Calculated properties

- elemental silicon (Si), complex of Fe in an interstitial position and a substitutional B dopant, charge 0, spin 3/2, about C3v symmetry, nucleus: Si with 4 Si at 2.36 to 2.39 Å and 1 Fe at 2.81 Å, 2.81 Å from the atom with the most spin, mean of 3 alike: HSE06 hybrid DFT (remark: the isotropic part lacks core polarization) Si-29 contact hyperfine constant -6.67 MHz, anisotropic HF interaction constant b for ²⁹Si (defined by A∥ = a + 2b) 0.83 MHz